orthorhombic intermetallic Au₂In (Amm2) by PBE -> density of states within about 0.2 eV of the Fermi level 0.275 states/eV per atom